Formula  Space group  Functional  Result
NaMn(SCN)3·3H2O  P-3  r2SCAN+rVV10  hole effective mass m$_h$* in the (001) plane 19 m₀
alpha-BP$_3$N$_6$  -  DFT-r2SCAN  b-axis hole effective mass 1.7 m₀; hole effective mass along the a axis 2.2 m₀; hole effective mass perpendicular to the ab plane 28 m₀
Pd$_2$Cs$_3$Br$_7$  I4/mmm, No. 139  r2SCAN+rVV10  hole effective mass m$_h$* in the (001) plane 0.17 m₀; hole mass parallel to the c-axis 19 m₀
PaNS  P4/nmm  DFT-r2SCAN  hole effective mass m$_h$* in the (001) plane 0.25 m₀; hole mass parallel to the c-axis 0.40 m₀
La2MgWO6  P-1  r2SCAN+U  effective hole mass 18° away from the [1$\bar{1}$$\bar{1}$] direction 5.8 m₀; effective hole mass 19° away from the [01$\bar{1}$] direction 11 m₀; valence-band hole effective mass at an angle of 15° to a 18 m₀
Ag$_3$InI$_6$O$_{18}$  P$\bar{1}$, No. 2  DFT-r2SCAN  effective hole mass 18° away from the [1$\bar{1}$1] direction 42 m₀
Na4P2O7  P212121  DFT-r2SCAN  hole effective mass along the a axis 8.7 m₀
Ta$_6$BaO$_{16}$  Amm2, No. 38  DFT-r2SCAN  hole effective mass along the a axis 1.3 m₀; hole mass parallel to the c-axis 3.5 m₀; b-axis hole effective mass 12 m₀